Simulation summary

HfMn (space group Pm-3m) | DFT (r2SCAN) (remark: doubtful: the cell isn't fully relaxed) | DOS within ~0.2 eV of EF 1.386 states/eV per atom | average electron speed at the Fermi level 3.656 10⁵ m/s | spin polarization near EF -45.21 % | maximum site-projected spin moment 2.417 μ_B
TiCu2Al (space group P4/mmm) | DFT-LDA | DOS within ~0.2 eV of EF 0.830 states/eV per atom | average electron speed at the Fermi level 3.380 10⁵ m/s
Mg (space group Im-3m, cubic) | DFT (PBE) | DOS within ~0.2 eV of EF 0.429 states/eV per atom | elastic stiffness constant C11 35.01 GPa | elastic stiffness constant C12 36.58 GPa | elastic stiffness constant C44 30.70 GPa
CuLiSi (space group P-62m, hexagonal) | DFT (PBE) | DOS within ~0.2 eV of EF 0.329 states/eV per atom
ordered Ta0.25Nb0.75N (space group Pm, monoclinic), +1% strain along the [010] axis, no transverse cell relaxation | DFT-LDA | DOS within ~0.2 eV of EF 0.306 states/eV per atom
TaNiGa2 (space group I4/mmm) | SCAN | DOS within ~0.2 eV of EF 1.113 states/eV per atom | average electron speed at the Fermi level 2.326 10⁵ m/s
ZrTa3Si4 (space group Pm), +1.8% shear strain between [001] and [010] | DFT (PBE) | DOS within ~0.2 eV of EF 0.482 states/eV per atom
Li4CuAsF3 (space group P6/mmm) | TPSS | DOS within ~0.2 eV of EF 0.453 states/eV per atom